We ran LAK on r2SCAN geometries on an O atom (bonded to 1 In and 2 Ga at 1.88 to 2.11 Å) in a-InGaZnO (In:Ga:Zn = 3:2:1) (quenched sample no. 2, free of defects) (remark: such values missed their lab check; a learned potential made the glass) and found that its ¹⁷O quadrupolar coupling constant C_Q is 4.04 MHz.
When ring-opening reaction of cyclo[C(C)CCHCHCH]* to adsorbed CCHCHCHCC over Ir(211) is calculated with optB88-vdW//rev-vdW-DF2 (remark: the same calculation in rev-vdW-DF2 missed its lab check), the barrier height from the adsorbed reactant to the transition state is 1.37 eV.
When a surface W atom (bonded to H and 10 W, and to C of the adsorbate; level with the adsorbate-free surface's top heavy atom) beside reacted GaEt3 (split into C4H10Ga (on W) and C2H5 (on W)) on bare W(110) (coverage 0.88 per nm²) is calculated with RPBE ΔSCF on r2SCAN+rVV10 geometries (remark: its lab check passed, but had no case like this; other products may be lower), the tungsten 4f7/2 electron binding energy below the Fermi level after calibration against a single experimental peak is 31.27 eV and the tungsten 4f7/2 core-electron binding energy shift (ΔCEBE) from the same level in the substrate is -0.12 eV.
When the reaction C4H12NSi* + H2 → C4H13NSi + H* at a full inhibitor layer of bis(dimethylamino)dimethylsilane (bound by SiMe2(NMe2)2 + H* → SiC4H12N* + C2H7N; 3.1 per nm²) on amorphous Ta2O5 with 4.7 OH per 100 Å² of surface (lateral cell area: 1.27 nm²) is calculated with rev-vdW-DF2//r2SCAN+rVV10 (remark: r2SCAN+rVV10 missed its lab check on layers' densities and losses; from a constrained structure, not a true saddle; one patch of a glass that a learned potential made; the slab has a lower form), the activation barrier from the adsorbed state is 2.46 eV and the apparent barrier (transition state vs. separated reactants) is 2.42 eV.
When the etch step *ReCl4 + *Cl → ReCl5(g) (the Re is an adatom, and takes Cl from the terrace) on (0001) surface of rhenium carrying 3.8 Cl per nm² on the terrace (lateral cell area of 1.05 nm²) is calculated with r2SCAN+rVV10 (remark: not checked against measurements; a higher saddle may lie on the way), the ΔE‡ is 0.73 eV and the E_TS − E_products(ads) is 0.22 eV.
We ran optB88-vdW//rev-vdW-DF2 on CH3NC(CH3)NCH2* → CH3NC(CH3)NCH* + H* on the Al-terminated RuAl(100) surface (remark: the same calculation in rev-vdW-DF2 missed its lab check) and found that its barrier height from the adsorbed reactant to the transition state is 1.47 eV and its E_TS − E(gas-phase reactant) is -2.08 eV.
When MoF6 adsorbed on H-terminated 4H-SiC(0001), with one H on each top Si atom (molecular adsorbate, areal density 1.02 nm⁻²) is calculated with r2SCAN+rVV10 (remark: not checked against measurements; the gap nearly closes, so it's sensitive to the cell and method), the energy of adsorption, negative when adsorption is favorable is -0.24 eV.
When an O_i center in zinc-blende GaAs (charge 0, atom: As with 1 O at 1.76 Å and 3 Ga at 2.43 to 2.45 Å, 1.8 Å from the defect) is calculated with HSE06 ΔSCF on r2SCAN geometries (remark: such values missed their lab check; one k-point can split like atoms by about 0.3 eV; r2SCAN's shift here is within 25% of that measured for like bonds), the As 3d XPS chemical shift relative to the defect-free host is 0.59 eV.
When the band of the bend of OH bonded to Si (the highest in wavenumber of 3 such; one mode per cell) at the reacting site before the step Hf-O-H* + ZrCl4 → Hf-O-ZrCl3* + HCl (earlier: HfCl4 binds at O-H and loses Cl as HCl, then H2O replaces the grafted group's Cl with OH, releasing HCl (three times)) on α-cristobalite SiO2(101) with 4.9 single silanols per nm² (1.6 nm² cell) is calculated with r2SCAN+rVV10 (remark: such values missed their lab check in r2SCAN+rVV10), the harmonic frequency is 1088 cm⁻¹ and the harmonic wavenumber with deuterium substituted for hydrogen is 808 cm⁻¹.
We ran a mean-field microkinetic model on optB88-vdW//rev-vdW-DF2 (worse than guessing on published processes) on thermal ALD of Ru on Ru(0001) using Ru(acac)2(CO)2 and SiH(CH3)3 (doses: 10 Pa for 2 s then 100 Pa for 10 s, with 5 s purges, acac: acetylacetonate) (remark: this model missed its lab check; the model has no sink for the precursor's carbon, so any that stays limits growth; no growth of Ru, with solid C favoured; that may be false, as this functional puts deposition too far uphill) and found that its net Ru growth per cycle at 100 °C is 0.00 atoms/nm², its net Ru growth per cycle at 200 °C is 0.00 atoms/nm², its net Ru growth per cycle at 300 °C is 0.00 atoms/nm² and its net Ru growth per cycle at 400 °C is 0.00 atoms/nm².
When the recoil ejection of SiF from the surface of pristine Si(100) in the p(2×2) buckled-dimer reconstruction after an uptake of 3.4 F atoms nm⁻² (8.549 eV of recoil energy imparted along the outward normal to the entire SiF moiety, attached via 3 Si–Si bonds with its Si lying 1.52 Å beneath the topmost atom, 1.18 nm² simulation cell, 0 K, single run) is calculated with r2SCAN molecular dynamics, the attractive force drawing SiF back to the surface after 8.97 fs is 3.54 eV/Å, the attractive force drawing SiF back to the surface after 18.73 fs is 4.67 eV/Å, the attractive force drawing SiF back to the surface after 30.37 fs is 3.13 eV/Å, the attractive force drawing SiF back to the surface after 45.29 fs is 1.19 eV/Å, the attractive force drawing SiF back to the surface after 64.11 fs is 1.23 eV/Å and the attractive force drawing SiF back to the surface after 82.23 fs is 1.05 eV/Å.
We ran LAK on K2Mg5Sn3 [I4/mmm] (r²SCAN geometry) and found that its Sharvin conductance per unit area through the (001) plane is 0.0277 ×10¹⁵ S/m², its Sharvin conductance per unit area through the (100) plane is 0.176 ×10¹⁵ S/m², its Sharvin conductance per unit area through the (110) plane is 0.183 ×10¹⁵ S/m², its Sharvin conductance per unit area through the (101) plane is 0.172 ×10¹⁵ S/m² and its Sharvin conductance per unit area through the (111) plane is 0.181 ×10¹⁵ S/m².
When CH2CHCH2 adsorbed on Si-terminated NiSi2(111) is calculated with RPBE//rev-vdW-DF2 (remark: the same calculation in rev-vdW-DF2 missed its lab check), the formation energy relative to CH4(g) and H2(g) is 3.16 eV.
We ran r2SCAN+rVV10 on a ferroelectric Pca2_1 Hf0.5Zr0.5O2(111) film sandwiched between Ru(0001) electrodes under short-circuit conditions (6 cation planes thick, ordered alloy, hcp Ru strained to fit the film, abrupt single-domain model, polarization counted from cubic fluorite, with Ta in place of all the outermost cations and 1/2 O added for each outermost cation at its top interface, polarized away from the top interface, at the interface that the polarization points toward) (remark: not checked against measurements) and found that its surface density of contacts between the film's O and the electrode's Ru is 6.6 per nm², its length of the shortest contact between oxygen in the film and ruthenium in the electrode is 2.04 Å, its average O(film)–Ru(electrode) contact distance is 2.09 Å, its surface density of contacts between the film's Zr and the electrode's Ru is 17.7 per nm², its length of the shortest contact between zirconium in the film and ruthenium in the electrode is 2.92 Å and its average Zr(film)–Ru(electrode) contact distance is 3.38 Å.
We ran transition-state theory on HSE06-D3(BJ)//r2SCAN+rVV10 on the reaction O-H* + SiH4 → O-SiH3* + H2 on a-Si2N2O with NH2, OH and NH surface densities of 1.7, 3.4 and 3.4 nm⁻² (supercell area 1.18 nm², p_gas = 10 Pa) (remark: r2SCAN+rVV10 missed its lab check on sticking probabilities; its edge-sharing tetrahedra may be unusually reactive; one patch of a glass that a learned potential made; the slab has a lower form) and found that its Arrhenius activation energy of the surface reaction starting from the adsorbed state at 250 °C is 1.26 eV, its log10 of the first-order rate constant for reaction of the adsorbed species, in s⁻¹, at 250 °C is -0.6, its log10 of the back-reaction rate constant in s⁻¹ at 250 °C is -7.0 and its decadic logarithm of the reaction probability per incident molecule at 250 °C is -12.7.
When the gas-phase electron-impact dissociative ionization Co(SiCl3)(CO) + e⁻ → CO⁺ + Co(SiCl3) + 2e⁻ is calculated with B2GP-PLYP-D3(BJ)//ωB97X-D3(BJ) (remark: not checked against measurements), the thermodynamic threshold (T = 0 K) is 15.56 eV.